Calculations on Al3Cu2Ni (space group P-3m1) with GGA-PBEsol yield a volume of 12.5 Å³/atom.
With r²SCAN, we obtain for the (110) surface plane of TaTiO4 (space group I41md) (4.8 Å slab) a net moment of 0.17 μB/atom.
With GGA-PBE, we obtain for the (100) surface plane of Zr2SiGe (space group Pmn21) (5.7 Å slab) a density of states within about 0.2 eV of the Fermi level of 0.417 states/eV per atom.
With PET-OMAD-S (machine-learned potential), we obtain for the (11-20) surface of Ga2AlPAs2 (space group P3m1) (6.0 Å film) a surface energy of 0.77 J/m2.
With GGA-PBEsol, we obtain for the neutral Hf vacancy in C49 HfGe2 (30-atom supercell) a density of states within about 0.4 eV of the Fermi level of 0.271 states/eV per atom.
With PET-OMAD-S (machine-learned potential), we obtain for SnPbSi2S6 (space group R3) a highest zone-centre vibration of the computed cell of 614.7 cm⁻¹.
With SevenNet-0 (machine-learned potential), we obtain for the (100) surface plane of Zn3MgS4 (space group Pmn21) (5.7 Å slab) a surface energy of 0.48 J/m2.
With r²SCAN, we obtain for Bi7Pt4Sb (space group R3) a density of 12.84 g/cm³, a mean distance to the nearest neighbour of 2.762 Å, a lattice constant a of 9.468 Å, a lattice constant c of 11.82 Å, a mean distance from Bi to its 4 nearest neighbours of 2.850 Å and a mean distance from Sb to its 4 nearest neighbours of 2.773 Å.
Calculations on Al substituting for Pb in La5Pb3 (space group P63/mcm) (1 in 12) with MACE-MPA-0 (machine-learned potential) yield a substitution energy of 0.98 eV.
With GGA-PBEsol, we obtain for SnSiGe2 (space group Fmm2) a lattice constant a of 4.132 Å, a lattice constant b of 9.897 Å, a lattice constant c of 10.28 Å, a density of 4.614 g/cm³, a mean distance to the nearest neighbour of 2.464 Å and a shortest distance between two atoms other than H of 2.431 Å.
Calculations on Cd4SeS2Te (space group Pm) with PET-OMat-S (machine-learned potential) yield an energy of formation of -0.58 eV/atom.
With SCAN, we obtain for CuAu-ordered GaInSb2 (space group P-4m2) (remark: doubtful: it includes the strain energy of another functional's geometry) an energy of mixing from InSb and GaSb in the F-43m structure of 16.04 meV/atom.
Calculations on Al4GaSb5 (space group R3m) with BLYP+D3 yield a computed smallest direct gap of 0.670 eV. In the lab, Al0.8Ga0.2Sb (alloy, F-43m) shows a band gap of 1.49 eV (300 K, cast ingot, p-type 8.6e17 to 2.8e18 cm-3, optical).
Calculations on GeC (space group P-6m2) with GGA-PBEsol yield a volume of 12.2 Å³/atom.
With GGA-PBEsol, we obtain for the (11-20) surface plane of ZrBaS3 (space group P3m1) (6.7 Å slab) an electron affinity of 3.58 eV.
Calculations on the (001) surface plane of Ru2Ti (space group I41/amd) (17.6 Å slab) with GGA-PBEsol yield a density of states within about 0.2 eV of the Fermi level of 1.240 states/eV per atom.
Calculations on a neutral Al interstitial in AlGaInN3 (space group P3m1) (36-atom supercell) with GGA-PBEsol yield a largest shift of a host atom of 1.800 Å.
Calculations on MgCdZn2O4 (space group P3m1) with HSE06@PBE yield a computed smallest direct gap of 2.040 eV.
Calculations on the neutral Mo vacancy (site 2 of 2) in MoTaN2 (space group P3m1) (supercell size: 32 atoms, reference: pure elements) with GGA-PBEsol (remark: doubtful: it includes the strain energy of another functional's geometry) yield a defect formation energy of 1.33 eV.
Calculations on a two-dimensional structure of SnZr3Ba4P4Cl4 with GGA-PBE (remark: doubtful: it includes the strain energy of another functional's geometry) yield an energy of mixing from BaSnPCl and BaZrPCl as such sheets of 29.71 meV/atom.
With r²SCAN, we obtain for a thin film exposing the (100) face of SnCu2Ag (~9 Å thick, indexed on the ordered crystal's axes) a density of states within about 0.2 eV of the Fermi level of 0.289 states/eV per atom.
With LAK, we obtain for P substituting for C (site 2 of 3) in WTi4C5 (space group R-3m) (20% P) a density of states within about 0.4 eV of the Fermi level of 0.337 states/eV per atom.
Calculations on Bi2Mg2Ca (space group P-3m1) with PW91 yield an energy of formation of -0.59 eV/atom.
Calculations on neutral Ti on the Zr site in TiZrN2 (space group R-3m) (supercell size: 28 atoms, reference: pure elements) with DFT-LDA (remark: doubtful: it includes the strain energy of another functional's geometry) yield a defect formation energy of 0.28 eV.